DFT results

| crystal | space group | system | method | remark | result |
|---|---|---|---|---|---|
| rock-salt ScS | Fm-3m | - | rev-vdW-DF2 | - | electronic density of states near the Fermi level (within about 0.4 eV) 0.504 states/eV per atom |
| W2SeTe3 | Pm | neutral vacancy on the W sublattice (site 3 of 4), 24-atom cell | rev-vdW-DF2 | - | electronic density of states near the Fermi level (within about 0.4 eV) 0.429 states/eV per atom |
| MoTiS3Se | P3m1 | - | GFN1-xTB (tight binding) | doubtful: it relaxed to a cell whose proportions differ from the given one's by over 8% | electronic density of states near the Fermi level (within about 0.4 eV) 0.483 states/eV per atom |
| Lu2Zn17 | R-3m | - | RPBE+D3+U | - | electronic density of states near the Fermi level (within about 0.4 eV) 0.225 states/eV per atom |
| Pd2CaAs2 | I4/mmm | neutral As-on-Pd antisite defect, 25-atom cell | GGA-PBEsol | - | electronic density of states near the Fermi level (within about 0.4 eV) 0.365 states/eV per atom |
| HgCuBa2S4 | P4/mmm | Ga at the Hg position, 1 in 4 | GGA-PBEsol | - | electronic density of states near the Fermi level (within about 0.4 eV) 0.108 states/eV per atom |
| Mo3WZrHf | R3m | Fe at the Mo position, 1 in 12 | RPBE | - | electronic density of states near the Fermi level (within about 0.4 eV) 0.629 states/eV per atom; spin polarization near EF 6.44 %; M_tot per cell 0.852 μB |
| NiCo2Si6 | P-3m1 | neutral vacancy on the Co sublattice, 36-atom cell | GGA-PBE | - | electronic density of states near the Fermi level (within about 0.4 eV) 0.238 states/eV per atom |